Calculated properties

Calculations on Pt2AgAuGa4 [Pm] with MACE-MPA-0 (machine-learned potential) yield an average volume per atom of 17.5 Å³/atom. Calculations on the Sr-Au-Pb compound SrAu3Pb [No. 129] (fixed SrAu3Ge cell) with HSE06 hybrid DFT yield a density of states within about 0.2 eV of the Fermi energy of 0.372 states/eV per atom.